{"formula": "ScCoGa3", "sg": "Pm-3m", "xc": "r2SCAN", "density of states at the Fermi level [per eV per atom]": 0.37}
{"formula": "hexagonal ZnPdBa", "sg": "P-6m2, no. 187", "xc": "r2SCAN", "reflectance (λ = 450 nm) [%]": 44, "reflectance (λ = 550 nm) [%]": 55, "reflectance (λ = 633 nm) [%]": 56, "reflectance (λ = 650 nm) [%]": 55}
{"formula": "trigonal FeMnLiF₆", "sg": "P321, no. 150", "xc": "r2SCAN+U", "mean atomic spin moment of manganese including its induced spin density [Bohr magnetons]": 5}
{"formula": "orthorhombic Sn₄IrNiCa₂", "sg": "Amm2, no. 38", "xc": "r2SCAN", "ε″ (interband, 0.5 eV)": 45, "ε″ (interband, 0.75 eV)": 29, "ε″ (interband, 1 eV)": 22, "ε″ (interband, 1.25 eV)": 24, "ε″ (interband, 1.5 eV)": 19, "ε″ (interband, 2 eV)": 15}
{"formula": "monoclinic CeSrRb₂Te₄", "sg": "P2/m, no. 10", "xc": "r2SCAN+rVV10", "average electron effective mass [m₀]": 32.00}
{"formula": "monoclinic Bi₂AlTi₈", "sg": "C2/m, no. 12", "xc": "r2SCAN", "net magnetization [μB/atom]": 0.00}
{"formula": "K3PbPu3S8", "sg": "R-3m", "xc": "r2SCAN+rVV10", "degree of spin polarization of the current [%]": 56}
{"formula": "Cs4Pa3Si4O17", "sg": "C2/m", "xc": "r2SCAN", "number of electrons in occupied 5p states per Cs atom": 5.9, "centre of gravity of the occupied Cs 5p states with respect to the Fermi energy [eV]": -10.06, "number of electrons in occupied 6d states per Pa atom": 1.6, "centre of gravity of the occupied Pa 6d states with respect to the Fermi energy [eV]": -6.45, "number of electrons in occupied 5f states per Pa atom": 1.6, "centre of gravity of the occupied Pa 5f states with respect to the Fermi energy [eV]": -4.29}